Simulation summary

ordered Mg0.5Cd0.5Te (space group Pm) by r2SCAN + SOC -> valence spin splitting 0.00 meV, valence spin splitting coefficient α 0.17 eV Å, conduction spin splitting 0.00 meV, conduction spin splitting coefficient α 0.29 eV Å
C11H16Cl2N2OPd (space group C2) by r2SCAN + SOC -> valence spin splitting 2 meV, conduction spin splitting 0.00 meV